Calculated properties

Task: estimate the VASP (PBEsol, Makov-Payne) result for defect complex of a threefold-coordinated vacancy and an adjacent magnesium impurity in HfO2 at Δμ(O) = −4.5 eV (remark: Fermi level 2 eV below the conduction edge).
Answer: formation energy 2.07 eV

Task: estimate the VASP (PBEsol, Makov-Payne) result for fourfold F beside Ti in Y2O3 at Δμ(O) = −2 eV (remark: Fermi level 2 eV below the conduction edge).
Answer: formation energy 0.289 eV

Task: estimate the VASP (PBEsol, Makov-Payne) result for the complex of 3-fold coordinated F with an adjacent Ge atom in ZrO2 at a chemical potential offset Δμ(O) = −3.7 eV (remark: Fermi level 2 eV below the conduction edge).
Answer: formation energy 0.477 eV